Computed values

YZrNi2 in Amm2 | r²SCAN | cell volume per atom 18.1 A^3/atom
LuTi30C31 in R-3 | r²SCAN | formation energy -0.95 eV atom⁻¹
K2H(CN) in R3m | r2SCAN+rVV10 | cell volume per atom 22.4 A^3/atom
RbAgPtS3 in P21/m | r²SCAN | bulk elastic modulus 36 GPa
Mg3Zn11O14 in Cm | r2SCAN+rVV10 | mass density 5.15 g/cc | signed distance to the hull of all other phases (positive above) 26 meV per atom | crystal binding energy relative to isolated atoms 4.21 eV atom⁻¹
Zn2Al2Se5 in P2_1, As-on-Se substitution (As_Se) | the study of a defect (r2SCAN, along one configuration coordinate) | defect luminescence FWHM at 300 K 0.37 eV | Huang-Rhys factor of the defect 17.4
Sr3PtHfSnO9 in P2_1/c | r²SCAN | formation energy -2.62 eV atom⁻¹
CsSc2Zr2N5 in P2_1/m | r²SCAN | net magnetization 0.00 μB per atom
ScMo(PO4)3 in R-3 | r²SCAN | shear modulus of elasticity 39 GPa | Young's modulus 95 GPa
InAsO4 in Cmcm, (130) surface | r²SCAN | specific surface energy 0.89 J m⁻²
BaSrSn2Se3S in P21, (001) surface | r²SCAN | specific surface energy 0.33 J m⁻²
K3Pd8Hg in R3m, (11-20) facet | r²SCAN | specific surface energy 0.86 J m⁻²
ZrGeSi in Fdd2, (010) facet | r²SCAN | specific surface energy 1.65 J m⁻²
LiScHf4Zr15O39 in P1 | G0W0 with spin-orbit coupling | calculated energy band gap 2.70 eV
Rh3Ir in P63/mmc | r²SCAN | cell volume per atom 13.9 A^3/atom
Sr3SiO5 in P4/ncc, (111) facet | r²SCAN | specific surface energy 1.11 J m⁻²
La in P4_132 | r2SCAN+rVV10 | area-weighted mean surface energy from the Wulff construction 0.87 J m⁻² | Wulff shape flatness 1 | elongation of the Wulff shape 1 | equilibrium morphology sphericity 0.99 | 5 nm particle formation energy 0.315 eV atom⁻¹
SrCu16In8B7HSe31 in P1 | r2SCANh | net magnetization 0.00 μB per atom
Pt4AlTe4Br3 in P-3m1 | r2SCAN+rVV10 | bulk elastic modulus 18 GPa
MoO3 in I23 | HSE06 | calculated energy band gap 2.68 eV [experiment: MoO3 (α, Pnma): band gap 3.1 eV]
AgPd7O12 in P2/m, (11-2) facet | r²SCAN | workfunction 6.08 eV
ScAlO3 in P63/mmc, (10-12) surface | r²SCAN | specific surface energy 1.64 J m⁻²
NbO(PO4) in P4/n | r²SCAN | formation energy -2.69 eV atom⁻¹
K2LaTh5O11N in P-3m1 | HSE06 | bandgap calculated with spin–orbit coupling (SOC) 3.86 eV | mass density 7.92 g/cc | signed distance to the hull of all other phases (positive above) 46 meV per atom
SrO in P6_3/mmc | r²SCAN | elongation of the Wulff shape 1 | Wulff shape flatness 1.1 | percentage area of the main crystallographic form in the equilibrium habit 39 % | area-weighted mean surface energy from the Wulff construction 0.64 J m⁻² | 5 nm particle formation energy -2.777 eV atom⁻¹ | equilibrium morphology sphericity 0.86
YAlN2 in Pnma | r²SCAN | formation energy -1.66 eV atom⁻¹
Ag5Fe4Ga3Se12 in I-4 | r²SCAN | bulk elastic modulus 59 GPa
MgNi8Zn11Ge4 in Imm2 | RPBE (remark: +0.61 eV on another face) | ΔE_H* − ΔE_OH* from RPBE 0.26 eV
CuSbF6 in Ia-3 | r²SCAN | mass density 4.97 g/cc | signed distance to the hull of all other phases (positive above) 104 meV per atom | crystal binding energy relative to isolated atoms 3.60 eV atom⁻¹ | DOS(EF) 0.11 per eV per atom
CoTiTaO6 in Cmm2 | r2SCAN+U | mass density 6.86 g/cc
K2Zn3Se4 in Ibam, (123) facet | r²SCAN | specific surface energy 0.30 J m⁻²
KTi4N5 in R-3m | r²SCAN | shear modulus of elasticity 125 GPa | Young's modulus 309 GPa